Calculated properties

crystal & symmetry & case & method & remark & result \\
\hline
(101) surface of α-cristobalite SiO$_2$ with a single-silanol density of 4.9 nm⁻² & - & C atom (in C6H20N4Ta; bonded to 3 H and N; one of 6 alike) of the adsorbed product of the step O-Ta(NMe2)4* + NH3 → O-Ta(NH2)(NMe2)3* + HNMe2 (earlier: Ta(NMe2)5 binds at O-H and loses NMe2 as HNMe2), adsorbate coverage of 0.61 per nm² & r²SCAN on r²SCAN+rVV10 geometries & the product may have lower forms & Bader charge of C (ground state) 0.43 e; Bader charge of C (with the core hole, counting its charge) -0.76 e; adsorbate's gain of Bader electrons with the core hole (which overstates the charge transfer) 0.11; range of the initial-state C 1s shifts over the like atoms (highest less lowest) 0.61 eV \\
Ru(0001)-(2×2) with 0.25 ML of O in hcp sites & - & C atom (in C2H5; bonded to 2 H and C, and to 2 Ru of the surface) of reacted ZnEt2 (split into C2H5Zn (on Ru) and C2H5 (on Ru)), adsorbate coverage of 0.57 per nm² & r²SCAN on r²SCAN+rVV10 geometries & other products may be lower & Bader charge of C (ground state) -0.25 e; Bader charge of C (with the core hole, counting its charge) -1.10 e; adsorbate's gain of Bader electrons with the core hole (which overstates the charge transfer) 0.72 \\
hydroxylated monoclinic ZrO2(-111), with 4.5 bridging OH per nm² & - & C atom (bonded to H, 2 C and Zr; one of 2 alike) of intact adsorbed ZrCp(NMe2)3, coverage 0.75 per nm² & r²SCAN on r²SCAN+rVV10 geometries & partly dissociated, with a bond stretched by over 18%; a bond of the surface opens & Bader charge of C (ground state) -0.18 e; Bader charge of C (with the core hole, counting its charge) -1.27 e; adsorbate's gain of Bader electrons with the core hole (which overstates the charge transfer) 0.15 \\
fluorinated monoclinic HfO$_2$(001) surface with 7.6 bridging F atoms per nm² & - & C atom (bonded to 3 C and Ru; one of 2 alike) of intact adsorbed Ru(EtCp)2, adsorbate coverage of 0.95 per nm² & r²SCAN on r²SCAN+rVV10 geometries & one of several forms of this termination; the surface is metastable, as it has a lower form & Bader charge of C (ground state) -0.06 e; Bader charge of C (with the core hole, counting its charge) -1.19 e; adsorbate's gain of Bader electrons with the core hole (which overstates the charge transfer) 0.07 \\
unpassivated Si(111) surface in the 2×2 adatom–rest-atom structure & - & C atom (bonded to 2 H, C and S) of intact adsorbed EtSH, adsorbate coverage of 0.65 per nm² & r²SCAN on r²SCAN+rVV10 geometries & the real surface's full reconstruction is left out; at best metastable, as a reacted form is lower; less sure, as electrons probably drifted into a level that the hole pulls down & Bader charge of C (with the core hole, counting its charge) -1.07 e; adsorbate's gain of Bader electrons with the core hole (which overstates the charge transfer) 0.31 \\
amorphous InGaZnO4 with 6.9 OH per nm² & - & C atom (in C8H19N2Ta; bonded to 3 H and C; one of 5 alike) of the adsorbed product of the step O-H* + O-Ta(NtBu)(NEt2)2* → (O)2Ta(NtBu)(NEt2)* + HNEt2 (earlier: Ta(NtBu)(NEt2)3 binds at O-H and loses NEt2 as HNEt2), coverage 0.86 per nm² & r²SCAN on r²SCAN+rVV10 geometries & one small patch, and a learned potential made the glass; the surface is metastable, as it has a lower form; the product may have lower forms & Bader charge of C (ground state) 0.00 e; Bader charge of C (with the core hole, counting its charge) -1.09 e; adsorbate's gain of Bader electrons with the core hole (which overstates the charge transfer) 0.13; range of the initial-state C 1s shifts over the like atoms (highest less lowest) 0.17 eV \\
clean AlN(10-10) & - & C atom (bonded to O and Mo, and to N of the surface; C-O 1.33 Å, C-Mo 2.22 Å, C-surface N 1.35 Å) of intact adsorbed Mo(CO)6, adsorbate coverage of 1.08 per nm² & r²SCAN on r²SCAN+rVV10 geometries & a bond of the surface opens & Bader charge of C (ground state) 1.05 e \\
4H-SiC & P63mc & As on Si's site next to F on C's site, 4H polytype, charge +2, on the C site with 4 Si at 1.89 Å and the Si site with 4 C at 1.89 to 1.90 Å & r²SCAN & - & Bader charge of C (mean over 2 atoms 3.3 Å from the defect's centre) -2.73 e; Bader charge of Si (mean over 2 atoms 3.5 Å from the defect's centre) 2.75 e; Bader charge of C (mean over 2 atoms 3.6 Å from the defect's centre) -2.73 e; Bader charge of C (one atom 3.7 Å from the defect's centre) -2.72 e; Bader charge of Si (one atom 4.1 Å from the defect's centre) 2.73 e \\
clean W(110) surface & - & C atom (bonded to 2 H and C, and to 2 W of the surface) of intact adsorbed C2H4, adsorbate coverage of 0.88 per nm² & r²SCAN on r²SCAN+rVV10 geometries & - & Bader charge of C (ground state) -0.46 e; Bader charge of C (with the core hole, counting its charge) -1.21 e; adsorbate's gain of Bader electrons with the core hole (which overstates the charge transfer) 0.70 \\
clean Cu$_2$O(111) & - & C atom (in C2H5; bonded to 2 H and C, and to O of the surface) of reacted ZnEt2 (split into C2H5Zn (on Cu and O) and C2H5O (with O from the slab, with no bond to the surface)), adsorbate coverage of 0.81 per nm² & r²SCAN on r²SCAN+rVV10 geometries & another termination may be more stable; the surface is metastable, as it has a lower form; includes a rearrangement of the slab; other products may be lower; less sure, as electrons probably drifted into a level that the hole pulls down & Bader charge of C (with the core hole, counting its charge) -0.59 e; adsorbate's gain of Bader electrons with the core hole (which overstates the charge transfer) 0.60 \\
clean TiN(100) & - & C atom (in C4H12HfN2; bonded to 3 H and N; C-N 1.44 Å) of the adsorbed product of the step Hf(NMe2)3* → Hf(NMe2)2* + NMe2* (earlier: Hf(NMe2)4 dissociates at its bond to NMe2), adsorbate coverage of 0.86 per nm² & r²SCAN on r²SCAN+rVV10 geometries & the program warned about the relaxation's electronic state; the product may have lower forms & Bader charge of C (ground state) 0.41 e \\
Al$_2$O$_3$ (amorphous, 7.2 surface F per nm²) & - & C atom (bonded to 2 H, C and Ga; one of 2 alike) of intact adsorbed GaEt3, adsorbate coverage of 0.90 per nm² & r²SCAN on r²SCAN+rVV10 geometries & one small patch, and a learned potential made the glass; the surface is metastable, as it has a lower form; a bond of the surface opens & Bader charge of C (ground state) -0.43 e; Bader charge of C (with the core hole, counting its charge) -1.19 e; adsorbate's gain of Bader electrons with the core hole (which overstates the charge transfer) 0.11; range of the initial-state C 1s shifts over the like atoms (highest less lowest) 0.30 eV \\
bare GaN(10-10) & - & C atom (bonded to H, N and 2 C; one of 2 alike) of intact adsorbed SiH3(NiPr2), coverage 1.01 per nm² & r²SCAN on r²SCAN+rVV10 geometries & at best metastable, as a reacted form is lower & Bader charge of C (ground state) 0.34 e; Bader charge of C (with the core hole, counting its charge) -0.75 e; adsorbate's gain of Bader electrons with the core hole (which overstates the charge transfer) 0.16; range of the initial-state C 1s shifts over the like atoms (highest less lowest) 0.07 eV \\
(10-10) surface of β-Si$_3$N$_4$ with NH$_2$ and NH coverages of 4.5 and 4.5 nm⁻² & - & C atom (in C5H7O2, which has no bond to the surface; bonded to H and 2 C) of reacted acetylacetone (enol) (split into C5H7O2 (with no bond to the surface) and H (on N)), adsorbate coverage of 0.76 per nm² & r²SCAN on r²SCAN+rVV10 geometries & other products may be lower & Bader charge of C (ground state) 0.01 e; Bader charge of C (with the core hole, counting its charge) -1.24 e; adsorbate's gain of Bader electrons with the core hole (which overstates the charge transfer) 0.11 \\
pristine (0001) facet of hexagonal-phase La$_2$O$_3$ & - & C atom (bonded to H and 2 C; one of 3 alike) of intact adsorbed pyridine, adsorbate coverage of 0.83 per nm² & r²SCAN on r²SCAN+rVV10 geometries & a little less sure, as it converged slowly & Bader charge of C (with the core hole, counting its charge) -1.27 e; adsorbate's gain of Bader electrons with the core hole (which overstates the charge transfer) 0.19 \\
clean MgO(100) & - & C atom (in C5HF6O2; bonded to H and 2 C) of reacted hexafluoroacetylacetone (enol) (split into C5HF6O2 (on Mg) and H (on O)), adsorbate coverage of 0.71 per nm² & r²SCAN on r²SCAN+rVV10 geometries & other products may be lower & Bader charge of C (ground state) -0.06 e \\